Simulation summary

We ran r2SCAN on Pd3Pb2S2 (R-3m) and found that its E_f is -0.48 eV/atom.

We ran r2SCAN on Be3Co (P3m1, No. 156) and found that its cell volume per atom is 8.1 Å^3/atom.

When Be2MgP2 (P-3m1, No. 164) is calculated with r2SCAN, the E_f is -0.58 eV/atom.

When Zn3V (P4/mmm, No. 123) is calculated with r2SCAN, the incompressibility is 105 GPa.

We ran r2SCAN+rVV10 on In5NaSe5S3 (R3m, No. 160) and found that its shear elastic modulus is 21 GPa and its elastic modulus (E) is 56 GPa.

We ran r2SCAN on Co2FeSc (Fm-3m, No. 225) and found that its net spin moment is 1.26 μB/atom.

When CrBa4O5 (Cmcm, No. 63) is calculated with r2SCAN+U, the mass density is 5.78 g/cm³ and the energy above the convex hull of competing phases is 26 meV atom⁻¹.

We ran HSE06 on Na3P (Fm-3m, No. 225) and found that its theoretical bandgap energy is 1.41 eV.

We ran r2SCAN+U on Ni2O5P (I41/amd, No. 141) and found that its net spin moment is 0.38 μB/atom.

We ran r2SCAN on BeNiZr (Pnma, No. 62) and found that its mass density is 6.50 g/cm³, its energy above the convex hull of competing phases is 16 meV atom⁻¹, its cohesive energy per atom is 5.10 eV/atom and its density of states at the Fermi energy is 0.65 per eV per atom.

When TiRaO3 (Cmcm, No. 63) is calculated with r2SCANh, the theoretical lowest direct bandgap is 4.73 eV and the mass density is 5.71 g/cm³.

Experiment gives Y2O3 (Ia-3) a band gap of 5.6 eV (approximate value). When Y2O3 (Pbcn, No. 60) is calculated with HSE06, the theoretical lowest direct bandgap is 5.96 eV.

We ran HSE06 on wurtzite-derived Mg2SbN3 (Cmc21, No. 36) and found that its theoretical bandgap energy is 2.73 eV.

When Co2CsAs2 (I4/mmm, No. 139) is calculated with r2SCAN+rVV10, the E_f is -0.39 eV/atom.

We ran HSEsol on InCuRb2Cl6 (Cc, No. 9) (non-spin-polarized) and found that its E_f is -1.51 eV/atom.

We ran r2SCANh on AlLu3O6 (R-3, No. 148) and found that its net spin moment is 0.00 μB/atom.

We ran r2SCAN on CrMo2Si6 (Fmmm, No. 69) and found that its mass density is 5.92 g/cm³, its energy above the convex hull of competing phases is 28 meV atom⁻¹, its cohesive energy per atom is 5.13 eV/atom and its density of states at the Fermi energy is 0.07 per eV per atom.

When BeMo2O16P4 (P-421c, No. 114) is calculated with r2SCAN+U, the net spin moment is 0.00 μB/atom.

We ran r2SCAN+rVV10 on Ni2NaSe4 (C2/m, No. 12) and found that its E_f is -0.50 eV/atom.

We ran DD-r2SCANH with spin-orbit coupling on PbSeO4 (P21/c) and found that its offset of the lowest direct gap above the band gap computed with DD-r²SCANH is 0.06 eV.

When WCu2O4 (Fd-3m, No. 227) is calculated with PBE, the mass density is 1.10 g/cm³, the energy above the convex hull of competing phases is 79 meV atom⁻¹ and the cohesive energy per atom is 5.32 eV/atom.

When Cd2Na3Cl7 (R-3m, No. 166) is calculated with vdW-DF3-opt2, the E_f is -1.55 eV/atom.

We ran r2SCAN on VNbO5 (P4/n, No. 85) and found that its E_f is -2.71 eV/atom.

When RbAlSiO4 (P63) is calculated with PBE, the theoretical bandgap energy is 4.54 eV.